{"compound": "ordered Mg0.5Zn0.5Se", "space_group": "Cm", "method": "PBE+D4", "hole mass (harmonic mean over directions) [m_e]": 0.355}
{"compound": "ordered Mg0.75Cd0.25S", "space_group": "P-43m", "system": "(111) plane strained biaxially by -4.5%", "method": "GLLB-SC", "hole mass (harmonic mean over directions) [m_e]": 0.685}
{"compound": "O6Pb2SnTi", "space_group": "Pmm2", "method": "DFT-LDA", "hole mass (harmonic mean over directions) [m_e]": 0.533}
{"compound": "BiKLi6O6", "space_group": "R-3m", "method": "mBJ", "remark": "doubtful", "hole mass (harmonic mean over directions) [m_e]": 1.481}
{"compound": "CdI2-type I2Mg", "system": "(0001) plane strained biaxially by +1.2%", "method": "vdW-DF2", "hole mass (harmonic mean over directions) [m_e]": 0.607, "energy relative to the unstrained cell [meV/atom]": 1.809, "mean in-plane stress, positive in tension [GPa]": 0.642}
{"compound": "ordered Ge0.5Sn2.5N4", "space_group": "F-43m", "system": "under uniaxial strain of +1.5% in the [001] direction", "method": "r²SCAN", "remark": "doubtful", "hole mass (harmonic mean over directions) [m_e]": 0.773}
{"compound": "ScGaGeSiO7", "space_group": "P1", "system": "-2% biaxial strain in the (001) plane", "method": "optB88-vdW", "hole mass (harmonic mean over directions) [m_e]": 1.746}
{"compound": "GeSi7C8", "space_group": "R3m", "system": "+1.6% biaxial strain in the (0001) plane, other dimensions held", "method": "GFN1-xTB (tight binding)", "hole mass (harmonic mean over directions) [m_e]": 0.984}
{"compound": "GeSi2O6", "space_group": "C2", "method": "AM05", "remark": "doubtful", "hole mass (harmonic mean over directions) [m_e]": 3.436}
{"compound": "AlBN2", "space_group": "P-4m2", "system": "(001) plane strained biaxially by -1.5%", "method": "PBE+D3(BJ)", "remark": "doubtful", "hole mass (harmonic mean over directions) [m_e]": 0.727}
{"compound": "CsCu2I3", "space_group": "Cmcm", "method": "r²SCAN", "hole mass (harmonic mean over directions) [m_e]": 1.551}
{"compound": "ScGaN2", "space_group": "P3m1", "system": "+3.6% shear strain between [11-20] and [0001]", "method": "DFT-LDA", "hole mass (harmonic mean over directions) [m_e]": 0.927}
{"compound": "ordered MoSe1.25S0.75", "space_group": "Cm", "system": "under uniaxial strain of -0.5% in the [010] direction", "method": "LAK", "hole mass (harmonic mean over directions) [m_e]": 0.855}
{"compound": "O9Pb3SnTi2", "space_group": "Cmmm", "method": "PBE+U", "remark": "doubtful", "hole mass (harmonic mean over directions) [m_e]": 0.496}
{"compound": "WMo3SSe7", "system": "sheet, +1% biaxial strain in its plane", "method": "WC", "remark": "doubtful", "hole mass (harmonic mean over directions) [m_e]": 0.530}
{"compound": "Mn2O7Ta2", "space_group": "Fd-3m", "system": "(001) plane strained biaxially by +0.8%", "method": "GGA-PBE", "remark": "not the ground state", "hole mass (harmonic mean over directions) [m_e]": 1.939, "largest spin moment on one atom [μB]": 4.553, "energy relative to the unstrained cell [meV/atom]": 1.260, "mean in-plane stress, positive in tension [GPa]": 2.276}